Computed values

formula & symmetry & functional & electron occupation of the 3p subshell per potassium atom & occupied K 3p band center relative to the valence band maximum [eV] & electron occupation of the 6d subshell per plutonium atom & electron occupation of the 5f subshell per plutonium atom & occupied Pu 5f band center relative to the valence band maximum [eV] & electron occupation of the 5s subshell per tellurium atom \\
\hline
orthorhombic KLiPu$_{2}$Te$_{4}$ & Cmcm, #63 & r2SCAN+rVV10 & 6.0 & -13.93 & 2.1 & 5.3 & -0.85 & 1.6 \\